[HSE06 ΔSCF on r2SCAN+rVV10 geometries] a-SiO2 (4.1 F/nm²), C atom (in C3H6O; bonded to 3 H and C; C-C 1.52 Å) of reacted acetone (inserted into a surface Si-O bond), θ = 0.69 nm⁻² (remark: not checked against measurements; one small patch, and a learned potential made the glass; the surface is metastable, as it has a lower form; other products may be lower): core-level C 1s binding-energy shift (relative to C bonded to 3 H and C in gaseous acetone) = -0.27 eV
[RPBE ΔSCF on r2SCAN+rVV10 geometries] Ru(0001) with one hcp-bound O atom per four top-layer Ru atoms (2×2 periodicity), C atom (in C7H9; bonded to H and 2 C, and to Ru of the surface; C-C 1.46 Å, C-surface Ru 2.15 Å) of the adsorbed product of the step Ru(EtCp)2 → Ru(EtCp)* + EtCp*, θ = 0.99 nm⁻² (remark: not checked against measurements; the product may have lower forms): C 1s core-level shift (CLS), vacuum-aligned by adding the adsorbate-free surface's work function, referenced to C bonded to H, 2 C and Ru in an isolated Ru(EtCp)2 molecule (heavy-neighbour distances 1.43, 1.43 and 2.18 Å) = -0.96 eV
[HSE06 ΔSCF on r2SCAN+rVV10 geometries] a-Al2O3 (7.2 OH/nm²), C atom (in C12H31N4W; bonded to 3 H and N; 0.6 Å above the adsorbate-free surface's top heavy atom; one of 3 alike) of reacted W(NtBu)2(NMe2)2 (turned into C12H31N4W (with H from the slab, on O)), θ = 0.45 nm⁻² (remark: not checked against measurements; one small patch, and a learned potential made the glass; the surface is metastable, as it has a lower form; other products may be lower): core-level C 1s binding-energy shift (relative to C bonded to 3 H and N in gaseous W(NtBu)2(NMe2)2) = -0.26 eV
[PBEsol ΔSCF on r2SCAN+rVV10 geometries] aminated monoclinic HfO2(001) slab with 3.8 NH2 and 3.8 OH per nm², both in bridge sites, C atom (in C3H9Si; bonded to 3 H and Si; one of 3 alike) of reacted SiMe3Cl (split into C3H9Si (on N) and Cl (on Hf)), θ = 0.95 nm⁻² (remark: not checked against measurements; the surface is metastable, as it has a lower form; other products may be lower): C 1s XPS chemical shift vs. C bonded to 3 H and one Si in gas-phase TMCS = -1.11 eV
[RPBE ΔSCF on r2SCAN+rVV10 geometries] clean Mo(110) surface, C atom (bonded to 2 H, C and Ga) of intact adsorbed GaEt3, θ = 0.89 nm⁻² (remark: not checked against measurements; at best metastable, as a reacted form is lower): core-level C 1s binding-energy shift (relative to C bonded to 2 H, C and Ga in gaseous GaEt3, after adding the adsorbate-free surface's work function) = -1.23 eV